Calculated properties

Mn diffusion along the Σ9 (111)/(-1-15)[1-10] asymmetric tilt grain boundary in fcc Cu; r2SCAN meta-GGA (remark: this method missed its lab check; metastable, as the host can rebuild around the defect); migration barrier of the Mn_Cu–V_Cu complex in the [1-10] direction: 0.63 eV